Simulation summary

1. Rb3Rh2H9 in P63/mmc, No. 194: HSE06 hybrid DFT calculated bandgap energy 3.56 eV
2. C7H9NOS in P21/c, No. 14: r2SCAN+rVV10 energy above the convex hull 191 meV atom⁻¹, atomisation energy per atom 4.65 eV/atom, density 1.42 g/cc